Calculated properties

With GGA-PBE, we obtain for Ge5HfN8 [R-3m] a theoretical lowest direct bandgap of 0.936 eV.

With PBE0, we obtain for monoclinic K<sub>2</sub>Ge<sub>2</sub>Se<sub>5</sub> [P2<sub>1</sub>/m] (applied [001]–[010] shear of +4.5%) a theoretical lowest direct bandgap of 3.559 eV.